crystal; symmetry; case; method; remark; result
1T-NbS2; P-3m1; -; mBEEF; -; density of states within about 0.4 eV of the Fermi level 0.518 states/eV per atom
magnesium boron nitride; P4/mmm; Zn substitutional on B, on 1 of 8 sublattice sites; DFT-LDA; doubtful: a missing or small moment may come from starting with too little spin, or none; "net spin moment of the cell 0.333 μB; largest spin moment on one atom 0.050 μB"
Zr2Ir(101) surface; I4/mcm; 6.4 Å thick; r²SCAN; -; surface energy 1.89 J/m2
ordered Hf0.75Ti0.25S2; R-3m; -; PET-OMat-S+D3(BJ) (machine-learned potential); -; lowest optical phonon at the zone centre (negative if imaginary) 45.38 cm⁻¹
RuCoCu2Al6(11-20) surface; P3m1; 4.1 Å thick; WC; doubtful: it includes the strain energy of another functional's geometry; surface energy 1.84 J/m2
TaNbSi3C5; P3m1; neutral Ta-on-Nb antisite, 40-atom cell; r²SCAN; -; "mean outward shift of the defect site's first shell of neighbours -0.009 Å; largest shift of a host atom 0.019 Å"
Al3In2GaN2As4; Cm; -; PET-OMAD-S (machine-learned potential); -; "shear modulus (Hill average) 26.62 GPa; Young's modulus (Hill average) 70.88 GPa; highest zone-centre vibration of the computed cell 597.7 cm⁻¹; Poisson's ratio (Hill average) 0.332; Vickers hardness (empirical estimate) 4.019 GPa; longitudinal speed of sound in a polycrystal 4.608 km/s"
OsSi2; Cmce; Mn substituting for Os (site 2 of 2), 1 in 8; r2SCAN+rVV10; -; "net spin moment of the cell 1 μB; largest spin moment on one atom 1.365 μB"